Simulation summary

compound, case, method, remark, r_min(Nb-Nb) within the cluster [Å], d_min(O_surf) [Å], qB(cluster) [e], net spin magnetization of the cluster by Hirshfeld partitioning [Bohr magnetons], cluster–substrate binding energy excluding the relaxation of the detached cluster (positive = bound) [eV]
a 3-atom Nb cluster on bare wurtzite ZnO(10-10), lowest flat-lying form, r²SCAN+rVV10, the flat form isn't level, 2.37, 1.94, 2.20, 2.3, 9.42